* GeSiO4 (space group Fmmm), at 12 GPa: DFT (r2SCAN) volume 17.6 A^3/atom
* O4 Sb1 Sc1 (space group Cmmm), +1.8% shear deformation between [001] and [010]: DFT (PBE) (remark: doubtful: the differences between the cells may be largely numerical noise or rounding) average electron effective mass 0.33 m_0